{"formula": "SrAgAuAl3", "sg": "P63/mmc", "xc": "HSE06", "volume [Å3/atom]": 20.1}